Computed values

compound & space group & system & theory & remark & result \\
\hline
alpha-Al$_2$O$_3$ & R$\bar{3}$c & (Ca$_\text{Al}$ + Zr$_\text{Al}$) complex, defect charge +1, electron spin 1/2, point symmetry ~C1 & HSE06 & - & integrated spin density summed over all Al sites -0.02 electrons; integrated spin density summed over all Ca sites 0.02 electrons; integrated spin density summed over all O sites 1.00 electrons; integrated spin density summed over all Zr sites 0.00 electrons \\
wurtzite AlN & P63mc & B on Al's site next to interstitial N, charge +1, spin 1, about Cs symmetry & r2SCAN on HSE06 geometries & the ground state is unsure & integrated spin density summed over all Al sites 0.11 electrons; integrated spin density summed over all B sites 0.05 electrons; integrated spin density summed over all N sites 1.83 electrons \\